Calculated properties

Crystal  Symmetry  Case  Method  Bulk modulus [GPa]
B1 C1 Co1 Sc1  Pmm2  1:1 superlattice  DFT (PBEsol)  159
Cd1 K2 Pb1 Rb2 Sn1 Zn1  Cm  1:1 superlattice  PET-MAD-S 1.6 (machine-learned potential)  13